DFT results

[GGA-PBE] ordered Hf0.25Ti0.75S2 (space group Cmmm): highest phonon frequency at q = 0 for the cell used in the calculation = 390.3 cm-1
[r²SCAN] ordered Sc0.75In0.25N (space group Pm-3m): highest phonon frequency at q = 0 for the cell used in the calculation = 545.6 cm-1, mixing enthalpy with respect to Fm-3m ScN and Fm-3m InN = 47.09 meV atom⁻¹
[r²SCAN+D3(BJ)] 1T-SnSe2 (space group P-3m1): highest phonon frequency at q = 0 for the cell used in the calculation = 251.0 cm-1
[GGA-PBEsol] CsAuICl2 (space group Fmmm): highest phonon frequency at q = 0 for the cell used in the calculation = 326.6 cm-1
[PBE+D3(BJ)] ordered InAs0.5P0.5 (space group P-4m2): highest phonon frequency at q = 0 for the cell used in the calculation = 307.9 cm-1
[GFN1-xTB (tight binding)] ordered AgCl0.6I0.2Br0.2 (space group Imm2): highest phonon frequency at q = 0 for the cell used in the calculation = 190.2 cm-1
[GGA-PBEsol] SnZrS2Se2, two-dimensional crystal: highest phonon frequency at q = 0 for the cell used in the calculation = 315.1 cm-1
[GGA-PBEsol] ordered Sc0.25In0.25Al0.25Ga0.25N (space group P2/m): highest phonon frequency at q = 0 for the cell used in the calculation = 637.1 cm-1, mixing enthalpy with respect to P2/m ScInAl2N4 and P2/m ScInGa2N4 = 11.02 meV atom⁻¹